First-principles data

Crystal & Symmetry & System & Method & Remark & Result \\
\hline
hexagonal Mg₂MnNi₃ & P6₃/mmc, #194 & - & DFT-PBEsol & - & formation energy -0.16 eV/atom \\
monoclinic LaBi₃In₄O₁₂ & Pm, #6 & - & DFT-HSE06 & - & density 8.531 g/cm³; mean distance to the nearest neighbour 2.182 Å; lattice constant a 5.615 Å; lattice constant b 8.164 Å; lattice constant c 6.018 Å; β of the conventional cell 90.78 ° \\
hexagonal Cu₃In & P6₃/mmc, #194 & - & r²SCAN+D3(BJ) & doubtful: it includes the strain energy of another functional's geometry & formation energy -0.01 eV/atom \\
In2GaAl2As5 & I-4m2 & neutral As vacancy (next to 2 Ga and 2 In), 50-atom cell & r²SCAN+D4 & - & net spin moment of the cell 1 μB; largest spin moment on one atom 0.108 μB \\
rhombohedral CoNi₂CuAl₄ & R3̄m, #166 & substitutional silver impurity at the nickel site, sublattice concentration 1/8 & DFT-PBEsol & - & substitution energy 1.72 eV \\
tetragonal FeRh₄(101) & I4/mmm, #139 & 7.9 Å thick film & BEEF-vdW & not the ground state & work function 4.69 eV \\
tetragonal Sr₂Pd & I4/mcm, #140 & - & PET-OMAD-S (machine-learned potential) & - & volume 31.7 Å³/atom \\
tetragonal Ta₁₀MoWCo₈ & I4/mmm, #139 & - & SevenNet-l3i5 (machine-learned potential) & - & formation energy -0.16 eV/atom \\
tetragonal Sr₂Ca₂SbBiO & I4mm, #107 & - & DFT-HSE06 & - & computed widest gap near the Fermi level 1.381 eV; computed gap between filled and empty levels 1.381 eV \\
orthorhombic Ga₂Al₃As₄Sb(010) & Imm2, #44 & 8.2 Å thick film & DFT (LDA) & - & electron affinity 4.17 eV \\
trirutile zinc tantalate(001) & - & 9.2 Å thick film & DFT-HSE06 & - & mean distance to the nearest neighbour 1.866 Å; distance between the film's outermost nuclei 8.624 Å; shortest distance between two atoms 1.853 Å \\
hexagonal NbCu₂(101̄1) & P6/mmm, #191 & 10.5 Å thick film & N12 & - & work function 4.02 eV \\
ordered In₀.₅Ga₀.₅Bi & - & (110)-oriented film, slab thickness of about 13 Å, indexed in the ordered cell, Bi atoms nearest the surface replaced with As & WC & - & work function 4.18 eV \\
monoclinic Hf₃Nb₄C₂N₅ & Cm, #8 & neutral vacant hafnium site (site 2 of 3), supercell of 42 atoms & DFT-r2SCAN & - & density of states within about 0.4 eV of the Fermi level 0.297 states/eV per atom \\
trigonal IrCo₄Ni₃ & P3m1, #156 & - & HSE12s & - & computed band gap 0.00 eV \\
BaMoF₆ & - & (112̄0)-oriented film, thickness: approx. 11 Å, indexing: ordered cell & HISS & - & net magnetic moment 0.25 μB/atom \\
tetragonal Nb₆VPd & I4/mmm, #139 & substitutional tungsten impurity at the vanadium site, sublattice concentration 1/4 & DFT-HSE06 & - & density of states within about 0.4 eV of the Fermi level 0.741 states/eV per atom \\
YScInN3 & P4/nmm & - & DFT-PBEsol & - & mean electron effective mass 0.34 m_e \\
LiScI4 & C2/m & - & HSE06+D3 & - & volume 35.2 Å³/atom \\
tetragonal LaYBi(100) & P4/nmm, #129 & 4.6 Å thick film & DFT-HSE06 & doubtful: it includes the strain energy of another functional's geometry & surface energy 0.90 J/m2 \\
triclinic Pd₈Cd₃Ga & P1, #1 & - & DFT-PBEsol & - & volume 15.5 Å³/atom \\
tetragonal Ta₃W₂ & I4/mmm, #139 & substitutional molybdenum impurity at the tungsten site, sublattice concentration 1/10 & DFT-r2SCAN & - & density of states within about 0.4 eV of the Fermi level 0.891 states/eV per atom \\
tetragonal Sc₂InAlN₄(110) & P4/mmm, #123 & 6.7 Å thick film & HSE12 & - & computed band gap 1.72 eV \\
tetragonal WMo₈ & I4/mmm, #139 & - & PET-OMat-S (machine-learned potential) & - & lowest optical phonon at the zone centre (negative if imaginary) 118.2 cm⁻¹ \\
In2Ga2BAs5 & Cm & (010) surface, 4.0 Å film & r²SCAN+SOC & doubtful: it includes the strain energy of another functional's geometry & surface energy 0.43 J/m2 \\
orthorhombic Ba₂VN₃ & Cmcm, #63 & - & DFT-r2SCAN & - & lattice constant a 12.03 Å; lattice constant b 6.501 Å; lattice constant c 5.849 Å \\
orthorhombic Y₄As₃Te & Pmmm, #47 & neutral vacant yttrium site (site 2 of 3), 32-site supercell, all Δμ = 0 relative to the elemental phases & DFT-PBEsol & - & formation energy 3.94 eV \\
orthorhombic GeSi₃C₃Sn(010) & Amm2, #38 & 17.2 Å thick film & DFT-HSE06 & - & computed band gap 0.00 eV \\
monoclinic Nb₂PtSi₂ & C2/m, #12 & substitutional gold impurity at the platinum site, sublattice concentration 1/6 & SevenNet-0 (machine-learned potential) & - & substitution energy 1.49 eV \\
tetragonal MnCo₃(100) & I4/mmm, #139 & 5.2 Å thick film & HSEsol & - & computed band gap 0.00 eV \\
YCuP & - & (112̄0)-oriented film, slab thickness of about 8 Å, indexed in the ordered cell, Cu atoms nearest the surface replaced with Co & DFT-HSE06 & - & net magnetic moment 0.11 μB/atom \\
CaC2-type barium peroxide(100) & - & 3.8 Å thick film & PET-OMat-S (machine-learned potential) & - & surface energy 0.59 J/m2 \\